Simulation summary

Formula; Space group; Method; Result
RhMnV2; P4/mmm; r2SCAN meta-GGA; "average QTAIM charge of V 0.85 e; average QTAIM charge of Mn -0.51 e; average QTAIM charge of Rh -1.20 e"
La2IrGe2; C2/m; r2SCAN meta-GGA; "average QTAIM charge of La 1.49 e; average QTAIM charge of Ir -1.42 e; average QTAIM charge of Ge -0.78 e"